DFT results

According to r2SCAN meta-GGA, the (201) surface of Mg2TiO4 in Pnma has a surface energy of 1.29 J/m2. According to r2SCAN+rVV10, the neutral Te vacancy (V_Te) in Mg₂Sr₃As₂Te₂ in R-3m, #166 has a change of the net moment by a vacancy of 0.00 μB. According to r2SCAN+rVV10, barium bismuth oxide (Ba₃BiO₅) in Cm, #8 has a calculated least direct gap of 2.29 eV. According to HSEsol, magnesium zinc gallium selenide (Mg₈Zn₃GaSe₁₂) in Cm, #8 has a volume of 24.9 Å³/atom. According to r2SCAN, against HSE06's band edges, O vacancy in La5Y3O12 in Pm has a O vacancy's donor level below the conduction-band bottom of 0.67 eV and a defect's deepest level, from the nearer band edge of 1.72 eV. At the r2SCAN meta-GGA level, the Mn-Au-Sn compound MnAu₃Sn₄ in P-3m1, #164 shows a shear modulus of 26 GPa and a Young's modulus of 70 GPa. At the r2SCAN meta-GGA level, Fe₄Mn₆Ge₅Si in Amm2, #38 shows a shear modulus of 54 GPa and a Young's modulus of 141 GPa. At the r2SCAN meta-GGA level, tungsten nickel boride (W₃NiB₃) in Cmcm, #63 shows a volume of 10.3 Å³/atom. According to r2SCAN+rVV10, the (0001) surface of palladium aluminum telluride (PdAlTe₂) in R-3m, #166 has a surface energy of 0.16 J/m2. According to r2SCAN meta-GGA, Zr2Be15Al2 in R-3m has a calculated band gap of 0.00 eV. According to r2SCAN+rVV10, scandium gallium sulfide (ScGaS₃) in R3m, #160 has a volume of 21.1 Å³/atom. At the HSE06 with spin-orbit coupling level, Al₂Zn₃Ge₃As₈ in I-43m, #217 shows a calculated band gap of 0.82 eV. According to r2SCAN meta-GGA, the Ta-W-Pt compound TaW₂Pt₂ in P4/mmm, #123 has a volume of 16.1 Å³/atom. According to RPBE, the (001) surface of thorium cobalt silicide (ThCo₂Si₂) in I4/mmm, #139 has an adsorption energy of H by RPBE of -0.36 eV. At the r2SCAN meta-GGA level, tungsten gallium carbide (W₄Ga₂C₃) in P-6m2, #187 shows an energy of formation of -0.06 eV/atom. According to r2SCAN+U+rVV10, yttrium copper oxide (Y₂Cu₂O₅) in Pna2₁, #33 has a bulk modulus of 131 GPa. According to r2SCAN, against HSE06's band edges, N substituting for O (N_O) in Be₂GeO₄ in P-1, #2 has a defect's donor level, below the conduction-band bottom of 5.24 eV, a defect's acceptor level, above the valence-band top of 2.24 eV and a depth of N's deepest level of 2.24 eV. According to HSE06 hybrid DFT, iridium vanadium oxide (IrVO₄) in I4₁md, #109 has a calculated band gap of 0.27 eV. According to G₀W₀@r2SCAN (with r2SCAN's spin-orbit coupling added), osmium arsenide (OsAs₄) in P2₁/c, #14 has a calculated least direct gap by G0W0 with spin-orbit coupling of 0.52 eV and a calculated excess of the least direct gap over the band gap by G0W0 with spin-orbit coupling of 0.14 eV. At the r2SCAN+rVV10 level, magnesium cadmium fluoride (Mg₂CdF₆) in Pbcn, #60 shows a density of 4.37 g/cm³, an energy above competing phases of 22 meV/atom and a cohesive energy of 4.54 eV/atom. According to r2SCAN meta-GGA, cobalt zinc boride (Co₅ZnB₂) in I4/mcm, #140 has a calculated band gap of 0.00 eV. According to r2SCAN meta-GGA, diiron arsenide in P4/nmm, #129 has a density of 7.39 g/cm³, a cohesive energy of 4.10 eV/atom and a states at Fermi level of 0.433 per eV per atom. According to r2SCAN+U ΔSCF, scaled to measurement, Cs4Na2Gd2H3F9 in Pm-3m has an estimated energy of Ce³⁺'s lowest 4f-5d absorption of 2.19 eV. According to HSE06+D3, boron subphosphide in R-3m, #166 has a net moment of 0.00 μB/atom.